Simulation summary

RbEuP4O12 (P21/c, no. 14) by r2SCAN -> μ_0M_s 0.28 T